Calculated properties

Within TASK, an O-vacancy defect with NH added, near the a-ZrO$_{2}$/a-Al$_{2}$O$_{3}$ heterointerface (0.1 Å into the amorphous Al2O3 from interface 1) (remark: one site in one model; the same calculation in HSE06 missed its lab check) is found to have a +2/0 trap level above the valence band edge of amorphous ZrO$_{2}$ of 0.82 eV.